With r²SCAN+rVV10, we obtain for polar orthorhombic (Pca21) Hf0.5Zr0.5O2 ((111) film at -3% biaxial strain, one quasi-random Hf16Zr16O64 cell) a density of 8.570 g/cm3 and an effective polar phonon frequency of 327 cm⁻¹.
Calculations on hexagonal LaRh3B2 in P6/mmm, #191 (after r2SCAN structural relaxation) with PBEsol yield a ρλ along the a axis at constant λ of 21.6 ×10⁻¹⁶ Ω m², a ρ₀λ product along c (constant mean free path approximation) of 5.32 ×10⁻¹⁶ Ω m² and a ρ×λ figure of merit (constant mean free path, from the isotropic average of the conductivity tensor) of 10.7 ×10⁻¹⁶ Ω m².